First-principles data

Formula; Symmetry; Method; Hole mass (harmonic mean over directions) [m_e]
Cd₄P₆ICl; C2; vdW-DF-cx; 0.459